## pristine surface of amorphous InGaZnO4, In atom (bonded to 3 C, and to O of the surface) of intact adsorbed InEt3, coverage 0.86 × 10¹⁴ cm⁻²
PBEsol ΔSCF on r2SCAN+rVV10 geometries results
remark: its lab check passed, but had no case like this; one small patch, and a learned potential made the glass; its calibration, in a metal, may not carry over; at best metastable, as a reacted form is lower
In 3d5/2 core-level binding energy (CLBE, from the surface's pre-adsorption vacuum level, aligned to one measured peak): 449.48 eV